- TlBiW2O8 [C2/c, #15]: r²SCAN electric field gradient Vzz at Tl 2.19 ×10²¹ V/m², ηQ(Tl) 0.55, electric field gradient Vzz at Bi 13.5 ×10²¹ V/m², ηQ(Bi) 0.04, absolute value of eQV_zz/h at the bismuth nucleus 138 MHz, highest pure quadrupole resonance frequency of bismuth 23.0 MHz
- Na6PtF12 [P-1, #2]: r²SCAN electron effective mass along an axis tilted 8 degrees from [011] 46 m₀
- ZrTiSb [P4/nmm]: r²SCAN absolute value of eQV_zz/h at the titanium nucleus 8.50 MHz, highest pure quadrupole resonance frequency of titanium 1.82 MHz, electric field gradient Vzz at Sb 0.39 ×10²¹ V/m², ηQ(Sb) 0.61, absolute value of eQV_zz/h at the antimony nucleus 5.10 MHz, highest pure quadrupole resonance frequency of antimony 1.44 MHz
- RbAgZrSeS2 [P21/m, #11]: r2SCAN+rVV10 hole effective mass along b 0.34 m₀, m*h (∥ [101]) 1.1 m₀, hole effective mass at 8° from [10−1] 17 m₀
- Pb2CoPuO6 [C2/m, #12]: r2SCAN+U ΔEf -1.9 eV atom⁻¹
- C4H14F6N2O6P2U2 [P21/c, #14]: r2SCAN+rVV10 magnitude of the spin contribution to the uranium magnetic moment in the presence of SOC 1.56 μ_B, total ms (with SOC) 1.90 μB per formula unit
- Ca2Pt3Ge [R-3m, #166]: r²SCAN bulk modulus B0 129 GPa
- NaGdAs2O7 [C2, #5]: r²SCAN distance between the nearest arsenic and oxygen atoms 1.66 Å, distance between the nearest gadolinium and oxygen atoms 2.25 Å, distance between the nearest sodium and oxygen atoms 2.37 Å
- K6CoSe4 [P63mc, #186]: r2SCAN+rVV10 volume per atom 31 Å3/atom
- Li2NpHfO6 [P21/c]: HSE06 calculated bandgap 3.9 eV
- Ti2Ru3Sb2 [R3m]: r²SCAN calculated minimum direct band gap with spin-orbit coupling 0.97 eV
- Y8SnSb5 [I-4]: r2SCAN+rVV10 electronic density of states at the Fermi level N(EF) 0.57 per eV per atom
- HoY4N5 [I4/mmm, #139]: HSE06 (remark: 4f levels left out) calculated direct gap Eg^dir 1.17 eV
- Cs2Ag2PaSe4 [C2/m, #12]: r2SCAN+rVV10 electric field gradient Vzz at Cs -6.46 ×10²¹ V/m², ηQ(Cs) 0.17, absolute value of eQV_zz/h at the cesium nucleus 0.535 MHz, highest pure quadrupole resonance frequency of cesium 0.114 MHz, electric field gradient Vzz at Ag -1.52 ×10²¹ V/m², ηQ(Ag) 0.56
- V2Ni9Zn [P4/mmm]: r²SCAN elastic constant C11 322 GPa, elastic constant C12 175 GPa, elastic constant C13 177 GPa, elastic constant C33 311 GPa, elastic constant C44 146 GPa, elastic constant C66 150 GPa
- Sc3TiRh4 [P4/mmm, #123]: r²SCAN interband imaginary permittivity ε″ at 0.5 eV 88, interband imaginary permittivity ε″ at 0.75 eV 52, interband imaginary permittivity ε″ at 1 eV 31, interband imaginary permittivity ε″ at 1.25 eV 22, interband imaginary permittivity ε″ at 1.5 eV 18, interband imaginary permittivity ε″ at 2 eV 12